Computed values

At the PET-OMat-S (machine-learned potential) level, CsPbBiCl₆ (P312) shows a softest optical mode frequency at q = 0 (negative if unstable) of 15.08 cm⁻¹.
At the PBEsol level, Ir₃Co₄ (R3m) shows a softest optical mode frequency at q = 0 (negative if unstable) of 56.18 cm⁻¹.
At the PBEsol level, SrIrZn₂ (R3̄m) shows a softest optical mode frequency at q = 0 (negative if unstable) of 54.91 cm⁻¹.
At the PBEsol level, CaMg₂Zn₉ (C2/m) (remark: doubtful: it relaxed to a cell whose proportions differ from the given one's by over 8%) shows a softest optical mode frequency at q = 0 (negative if unstable) of 76.96 cm⁻¹.
According to MACE-MPA-0+D3(BJ) (machine-learned potential), LaPtSbO₆ (P312) has a softest optical mode frequency at q = 0 (negative if unstable) of 110.3 cm⁻¹.
At the PET-OMat-S (machine-learned potential) level, WTaAs₃ (C2/m) shows a softest optical mode frequency at q = 0 (negative if unstable) of 83.28 cm⁻¹.
According to PET-OMat-S (machine-learned potential), Ni₈Cu (I4/mmm) has a softest optical mode frequency at q = 0 (negative if unstable) of 172.5 cm⁻¹.
At the EAM (force field) level, Pt₈Ag (P3̄1m) shows a softest optical mode frequency at q = 0 (negative if unstable) of 63.51 cm⁻¹.
According to PBEsol, Y₆Al₂C (Fm3̄m) has a softest optical mode frequency at q = 0 (negative if unstable) of 45.83 cm⁻¹.
According to SevenNet-l3i5 (machine-learned potential), Ir₃Se₂Te₄ (C2/m) has a softest optical mode frequency at q = 0 (negative if unstable) of 47.55 cm⁻¹.
According to MACE-MPA-0 (machine-learned potential), CoSb2O6 (P-31m) (remark: not the ground state) has a softest optical mode frequency at q = 0 (negative if unstable) of 107.1 cm⁻¹.
According to PET-OMAD-S (machine-learned potential), ScAuCuGa (F4̄3m) has a softest optical mode frequency at q = 0 (negative if unstable) of 87.67 cm⁻¹.